First-principles data

We ran HSE06 on the (10-10) surface of Sc3As2S in P-3m1 (6.5 Å film) and found that its calculated band gap is 0.0 eV.
We ran rev-vdW-DF2 on NiMnSe3S in Cm and found that its calculated band gap is 0.0 eV.
We ran HSE06 on Ba2ZnAl in R3m and found that its calculated band gap is 0.0 eV.
We ran HSE06 on CrOCl in Pmmn and found that its calculated band gap is 3.2 eV. When it is measured, the band gap is 2.8 eV.